ordered Sn0.5Ge0.5 [P63mc], uniaxial strain ∥ [0001]: -2.4% by DFT (PBE) => density of states N(E) averaged over approximately EF ± 0.2 eV 0.039 states/eV per atom
cementite (Fe3C) [Pnma], +2% uniaxial strain along [001] by DFT (r2SCAN) => net spin moment 1.70 μB per atom [observed: unstrained Fe3C (cementite, Pnma): saturation moment per atom = 1.2 μB (291 K, average per Fe atom at 18 C)]
Sr2CaHf2O7 [I4mm] by SevenNet-0 (machine-learned potential) => ΔEf -3.28 eV per atom
Ni6GeSi [P4/mmm], -1% uniaxial strain along [001] by DFT (PBE) => E(ε) − E(0) 0.627 meV per atom, stress along the uniaxial loading direction (positive for tension) -1.848 GPa